Calculated properties

Q: What does r2SCAN+rVV10 give for a free-standing (001) film of 10 cation layers cut from rutile (P42/mnm) TiO2 (2×2 cell, with 2 × (O replaced by 2 Cl) on each face per 84 Å² cell) (remark: not checked against measurements; these methods wrongly put other TiO2 phases below rutile)?
A: The energy relative to the bulk rutile (P42/mnm) phase and free HCl and H2O at 0 K is 254.9 meV per cation.